We ran PBEsol on a neutral F vacancy (5-fold site) in Fr2CuF5 (P4/mmm) (32-atom cell) (remark: doubtful: the cell isn't fully relaxed) and found that its density of states within about 0.4 eV of the Fermi energy is 0.272 states/eV per atom, its spin polarization around the Fermi energy is 51.97 %, its total spin moment m$_{s}$ of the cell is 3.002 μB and its largest local magnetic moment (spin contribution) is 0.825 μB.
We ran PBEsol on a sheet of Zr3TaSe8 and found that its density of states within about 0.4 eV of the Fermi energy is 0.305 states/eV per atom.
We ran HSE06 on a neutral boron vacancy (3-fold site) in CaW$_{2}$B$_{6}$ (Immm, No. 71) (27-atom cell) and found that its density of states within about 0.4 eV of the Fermi energy is 0.251 states/eV per atom.
We ran vdW-DF-C09 on a calcium atom occupying a tantalum lattice site in Ta$_{4}$N$_{5}$ (I4/m, No. 87) (6.25% Ca) and found that its density of states within about 0.4 eV of the Fermi energy is 0.210 states/eV per atom.
When a sulfur atom occupying a selenium lattice site (site 2 of 8) in V$_{9}$Se$_{8}$ (P1, No. 1) (1 in 16) is calculated with r2SCAN, the density of states within about 0.4 eV of the Fermi energy is 0.603 states/eV per atom.
When an arsenic atom occupying a germanium lattice site in L12 Ni$_{3}$Ge (Pm-3m, No. 221) (12.5% As) is calculated with r2SCAN (remark: doubtful: the average over energy may be far from the value at the Fermi level itself, and can even change the other way), the density of states within about 0.4 eV of the Fermi energy is 0.623 states/eV per atom.
When a neutral selenium vacancy (next to 3 Sn) in TaSn$_{3}$S$_{4}$Se$_{4}$ (P2/m, No. 10) (24-atom cell) is calculated with HISS, the density of states within about 0.4 eV of the Fermi energy is 0.202 states/eV per atom.
We ran MS-PBEl on NbB (Fm-3m, No. 225) and found that its density of states within about 0.4 eV of the Fermi energy is 0.216 states/eV per atom.
We ran PBEsol on L21 NbCo$_{2}$Ga and found that its density of states within about 0.4 eV of the Fermi energy is 0.525 states/eV per atom, its spin polarization around the Fermi energy is 7.54 %, its largest local magnetic moment (spin contribution) is 0.986 μB, its magnetocrystalline anisotropy per atom (positive favours an easy axis over an easy plane) is 0.000 meV/atom, its magnetocrystalline anisotropy energy density (positive for an easy axis) is 0.000 MJ/m³ and its orbital contribution to the magnetic moment of the most magnetic element is 0.035 μB.
We ran HSE06 on SnGe (R3m) and found that its density of states within about 0.4 eV of the Fermi energy is 0.042 states/eV per atom.
We ran OFR2 on neutral aluminum on the strontium site in SrAl (Cmcm, No. 63) (32-atom cell) and found that its density of states within about 0.4 eV of the Fermi energy is 0.639 states/eV per atom.
We ran HSE06 on YZr2Zn (P4mm) and found that its density of states within about 0.4 eV of the Fermi energy is 0.785 states/eV per atom.
We ran HSEsol on Au substituting for Zn in Mg2IrZn2 (C2/c) (1 in 12) and found that its density of states within about 0.4 eV of the Fermi energy is 0.271 states/eV per atom.
We ran PBEsol on a neutral hydrogen interstitial in La$_{5}$Pb$_{3}$S (P6$_{3}$/mcm, No. 193) (36-atom cell) and found that its density of states within about 0.4 eV of the Fermi energy is 0.747 states/eV per atom.
When Ge substituting for Al in Cr4AlB6 (Cmmm) (1 in 4) is calculated with MS0, the density of states within about 0.4 eV of the Fermi energy is 0.377 states/eV per atom.
When KRuO$_{3}$ (R-3m, No. 166) is calculated with SCAN+rVV10, the density of states within about 0.4 eV of the Fermi energy is 0.372 states/eV per atom.